Calculated properties

[HSE06 ΔSCF on r2SCAN geometries] a-InGaO (In:Ga = 1:2), O atom (neighbours In at 2.08 Å (which has 6 O), In at 2.17 Å (6 O), In at 2.17 Å (5 O), In at 2.63 Å (5 O); 2.7 Å from the defect) at interstitial H (charge -1; as H on metal; nearest metals In at 1.8 Å, In at 2.0 Å, Ga at 2.8 Å, In at 3.0 Å and In at 3.6 Å) (remark: not checked against measurements; a learned potential made the glass; usually not the lowest form at this charge; includes a lasting rearrangement of the glass; without the cell's charged background, about 0.2 eV higher per unit of positive charge): O 1s binding energy relative to the average for oxygen in the defect-free film = -0.98 eV
[PBEsol ΔSCF on HSE06 geometries] amorphous HfO2 film on amorphous InGaZnO4, O atom (bonded to 3 Hf at 2.05 to 2.19 Å; 5.4 Å from the defect's centre; 4.1 Å into the amorphous HfO2 from the interface) at an O vacancy with added 2 F (charge 0; 0.8 Å into the amorphous HfO2 from the interface) in a stack (remark: atoms' shifts narrowly missed their lab check; one small model of the interface; includes a wider rearrangement of the stack; atoms move off their sites): change in the same atom's O 1s binding energy on introducing the defect = -0.16 eV, initial-state part of the defect-induced O 1s BE shift (same atom, with vs. without the defect) = -0.25 eV, final-state term of ΔEB(O 1s) relative to the same atom in the defect-free model = 0.09 eV
[r2SCAN ΔSCF] amorphous InGaZnO_x (In/Ga/Zn molar ratio 2/2/1), O atom (of a hydroxyl; neighbours Zn at 2.04 Å (which has 5 O), In at 2.23 Å (6 O), In at 2.38 Å (7 O); H at 0.970 Å; 0.97 Å from the defect) at interstitial H (charge +1; as a hydroxyl; nearest metals In at 2.5 Å, In at 2.7 Å, In at 2.7 Å, In at 2.7 Å and Zn at 2.7 Å) (remark: a learned potential made the glass; includes a lasting rearrangement of the glass; without the cell's charged background, about 0.2 eV higher per unit of positive charge): O 1s binding energy relative to the average for oxygen in the defect-free film = 1.07 eV
[r2SCAN ΔSCF] low-density a-InGaZnO4 model with ρ = 4.75 g·cm⁻³, O atom (neighbours Zn at 1.82 Å (which has 3 O), Ga at 1.84 Å (4 O), Zn at 1.94 Å (4 O); 2.92 Å from the defect) at an O vacancy holding one H (charge -1; as H on metal; the missing O was bonded to 1 Ga and 2 Zn; nearest metals Ga at 1.8 Å, Zn at 2.3 Å, Zn at 2.7 Å, In at 3.1 Å and Ga at 3.8 Å) (remark: not checked against measurements; a learned potential made the glass; metals trap two of the electrons, and in HSE06 such forms are almost never as stable as charge +1; without the cell's charged background, about 0.2 eV higher per unit of positive charge): O 1s binding energy relative to the average for oxygen in the defect-free film = -0.09 eV
[r2SCAN ΔSCF on HSE06 geometries] amorphous Al2O3 on amorphous InGa3Zn2O8, O atom (bonded to 4 Al at 1.87 to 2.25 Å; 2.5 Å into the amorphous Al2O3 from the interface) in a stack (remark: atoms' shifts narrowly missed their lab check; one small model of the interface; includes this model's interface dipole): O 1s binding energy shift relative to the average inside the amorphous InGa3Zn2O8 = 1.17 eV
[RPBE ΔSCF on r2SCAN+rVV10 geometries] pristine W(110), O atom (bonded to 3 W of the surface; one of 3 alike) of reacted O3 (split into 3 × O (on W)), coverage 0.88 per nm² (remark: not checked against measurements; other products may be lower): O 1s XPS chemical shift referenced to O bonded to O in gas-phase O3, with the work function of the surface without adsorbate added = -6.31 eV
[HSE06 ΔSCF on r2SCAN geometries] amorphous InGaZnO_x (In/Ga/Zn molar ratio 3/2/1), O atom (neighbours In at 2.04 Å (which has 5 O), In at 2.07 Å (4 O), In at 2.25 Å (4 O); 3.54 Å from the defect) at an O vacancy (charge 0; the missing O was bonded to 2 In and 1 Ga; nearest metals In at 1.8 Å, In at 2.3 Å, Ga at 2.6 Å, Ga at 3.0 Å and Ga at 3.3 Å) (remark: not checked against measurements; a learned potential made the glass; it may ionize in a larger cell): O 1s binding energy relative to the average for oxygen in the defect-free film = -0.55 eV
[r2SCAN ΔSCF on r2SCAN+rVV10 geometries] α-cristobalite SiO2(101) with 4.9 single silanols per nm², O atom (in C9H17N2O3Zr; bonded to C and O; accepting an H bond from O) of the adsorbed product of the step O-Zr(C5H5)(NMe2)2* + O3 → O-Zr(C5H5)(NMe2)(NMeCH2-OOOH)* (earlier: ZrCp(NMe2)3 binds at O-H and loses NMe2 as HNMe2), coverage 0.61 per nm² (remark: not checked against measurements; the product may have lower forms; less sure, as electrons probably drifted into a level that the hole pulls down): O 1s CLS vs. O-bonded O in gas-phase O3 = -2.81 eV, final-state effect on the oxygen 1s core-level shift from oxygen bonded to another O atom in an isolated O3 molecule = -2.15 eV